Computed values

1. SrMg2In6 in Immm: WC (remark: doubtful: it includes the strain energy of another functional's geometry) energy of formation -0.17 eV/atom
2. Zr5NbB5 in C2/m: HSE06 hybrid DFT energy of formation -0.51 eV/atom
3. Mn2Se3 in R-3: optB88-vdW (remark: doubtful: it includes the strain energy of another functional's geometry) energy of formation -0.43 eV/atom
4. IrRhAl2 in #225: DFT-LDA (remark: doubtful: it includes the strain energy of another functional's geometry) energy of formation -1.00 eV/atom
5. In4TeS in #12: r2SCAN meta-GGA energy of formation -0.32 eV/atom
6. MgAuCu2 in #139: r2SCAN-L (remark: doubtful: it includes the strain energy of another functional's geometry) energy of formation -0.19 eV/atom
7. FeTaNbS6 in #1: rVV10 energy of formation -0.98 eV/atom
8. Zr3TiVAg in I4/mmm: DFT (PBEsol) (remark: doubtful) energy of formation 0.04 eV/atom